{"compound": "Ti2MnGeO6", "space_group": "#146", "method": "Boltzmann equation in r²SCAN+U", "remark": "without scattering by spins", "κ_lat anisotropy ratio (max/min) at 300 K from BTE calculations using r2SCAN with a Hubbard U correction": 2.57, "lattice thermal conductivity along the least conductive direction at 300 K (BTE, r2SCAN+U) [W/(m·K)]": 0.96, "average κ_lat (r2SCAN+U, 300 K) [W/(m·K)]": 2.00}
{"compound": "K2Cu3(SeO3)4", "space_group": "P-1", "method": "Boltzmann equation in r²SCAN+U", "remark": "without scattering by spins", "κ_lat anisotropy ratio (max/min) at 300 K from BTE calculations using r2SCAN with a Hubbard U correction": 3.34, "lattice thermal conductivity along the least conductive direction at 300 K (BTE, r2SCAN+U) [W/(m·K)]": 0.76, "average κ_lat (r2SCAN+U, 300 K) [W/(m·K)]": 1.40}